{"formula": "amorphous SiO2 with 4.1 OH per nm²", "case": "reaction O-SiH2Me* + H2O → O-SiHMe(OH)* + H2 (co-reactant's ligand exchange; following O-H* + SiH3Me → O-SiH2Me* + H2; the grafted Si is bonded to one O of the surface), 1.45 nm² cell", "xc": "transition-state theory on RPBE//r2SCAN+rVV10", "remark": "r2SCAN+rVV10 missed its lab check on barriers; one patch of a glass that a learned potential made", "log10(r/s⁻¹) per free site from the gas at 1 Torr and 100 °C": -14.8, "log10(r/s⁻¹) per free site from the gas at 1 Torr and 200 °C": -11.7, "log10(r/s⁻¹) per free site from the gas at 1 Torr and 300 °C": -9.6, "log10(r/s⁻¹) per free site from the gas at 1 Torr and 400 °C": -8.2, "base-10 log of the elementary-step rate constant, in s⁻¹, from the adsorbed initial state at 100 °C": -6.8, "base-10 log of the elementary-step rate constant, in s⁻¹, from the adsorbed initial state at 200 °C": -3.1}
{"formula": "amorphous Si2N2O with NH2, OH and NH surface densities of 1.7, 3.4 and 3.4 nm⁻², respectively", "case": "etch step (*N)(*O)2Si(OH) + H2O(g) → (*O)2Si(OH)2 + *NH (H2O breaking the Si-N back bond, with a neighbouring group of the surface as the proton's relay), Si site with initial Si-O bond lengths of 1.62, 1.63 and 1.63 Å and Si-N of 1.71 Å, cleavage of the 1.71 Å bond, 1.18 nm² surface cell", "xc": "transition-state theory on RPBE//r2SCAN+rVV10", "remark": "r2SCAN+rVV10 missed its lab check on barriers; a higher saddle may lie on the way; a lower path may exist; its edge-sharing tetrahedra may be unusually reactive; one patch of a glass that a learned potential made; one site of one small amorphous model; the surface is metastable, as it has a lower form", "log10(r/s⁻¹) for barrier crossing per vacant site from the gas at 1 Torr and 250 °C": -7.0, "log10(r/s⁻¹) for barrier crossing per vacant site from the gas at 1 Torr and 600 °C": -3.8, "log base 10 of the per-second reaction rate constant of the adsorbed species at 25 °C": -7.6, "log base 10 of the per-second reaction rate constant of the adsorbed species at 250 °C": 0.9, "log base 10 of the per-second reaction rate constant of the adsorbed species at 600 °C": 5.4}
{"formula": "amorphous Si3N4 surface bearing 4.3 fluorine atoms and 4.3 NH groups per square nanometer", "case": "etch step H(g) → H (on the site's neighbour N), with none of the surface's bonds parted (the first reaction of H• near the Si-N back bond (to *NH) of (*N)2(*NH)SiF), near the site: one N that starts bonded to H at 1.01, Si at 1.69 and Si at 1.71 Å, 1.16 nm² cell", "xc": "transition-state theory on HSE06-D3(BJ)//r2SCAN+rVV10", "remark": "this method missed its lab check on barriers; another bond may react more easily; its edge-sharing tetrahedra may be unusually reactive; one patch of a glass that a learned potential made; one site of one small amorphous model; semilocal DFT tends to lower or remove radicals' barriers; the surface is metastable, as it has a lower form", "log10(r/s⁻¹) for barrier crossing per vacant site from the gas at 1 Torr and 25 °C": -9.9, "log10(r/s⁻¹) for barrier crossing per vacant site from the gas at 1 Torr and 250 °C": -3.6, "log10(r/s⁻¹) for barrier crossing per vacant site from the gas at 1 Torr and 600 °C": -0.3}
{"formula": "Ge(111):H with one H per top Ge", "case": "etch step (*Ge)3Ge(NH2) + HF(g) → (*Ge)2GeF(NH2) + *GeH (HF breaking the Ge-Ge back bond), surface unit cell of 1.25 nm²", "xc": "transition-state theory on r2SCAN+rVV10", "remark": "this method missed its lab check on barriers; a higher saddle may lie on the way; a lower path may exist", "log10(rate/s⁻¹) per free site, from the gas at 1 Torr and 250 °C": -12.2, "log10(rate/s⁻¹) per free site, from the gas at 1 Torr and 600 °C": -6.1, "log10 of the kinetic constant in s⁻¹ for the adsorbed molecule passing over the barrier at 25 °C": -23.9, "log10 of the kinetic constant in s⁻¹ for the adsorbed molecule passing over the barrier at 250 °C": -8.1, "log10 of the kinetic constant in s⁻¹ for the adsorbed molecule passing over the barrier at 600 °C": 0.4}